Calculated properties

intermetallic CoNi5 (space group P-62m, no. 189) (+2% biaxial strain in the (0001) plane) was studied in PBEsol, where its magnetization M equals 0.83 Bohr magnetons per atom.

FeVSb2O8F2 (space group P-1) was studied in HSE06, where its magnetization M equals 0.21 Bohr magnetons per atom.

intermetallic Mn4FePd3 (space group Pmmm, no. 47) was studied in r2SCAN, where its magnetization M equals 2.42 Bohr magnetons per atom.

Within PBEsol, the silver thulium sulfide AgTmS2 (space group R-3m, no. 166) is found to have a magnetization M of 0.46 Bohr magnetons per atom.